At the rev-vdW-DF2, from the elastic constants level, BiScSe3 (space group Pnma) shows a longitudinal sound velocity vl (polycrystalline average) of 3.19 km/s, a transverse elastic wave velocity vt of the polycrystalline material of 1.69 km/s and an elastic Debye temperature of 184 K. According to r2SCAN, from the elastic constants, Ag2InAlSe4 (space group I-4) has a longitudinal sound velocity vl (polycrystalline average) of 3.75 km/s, a transverse elastic wave velocity vt of the polycrystalline material of 1.69 km/s and an elastic Debye temperature of 190 K. According to r2SCAN, from the elastic constants, SrGeTeO6 (space group P312) has a longitudinal sound velocity vl (polycrystalline average) of 5.97 km/s, a transverse elastic wave velocity vt of the polycrystalline material of 3.27 km/s and an elastic Debye temperature of 445 K. According to r2SCAN+rVV10, from the elastic constants, Cu2MgSnTe4 (space group I-42m) has a longitudinal sound velocity vl (polycrystalline average) of 3.72 km/s, a transverse elastic wave velocity vt of the polycrystalline material of 1.88 km/s and an elastic Debye temperature of 201 K.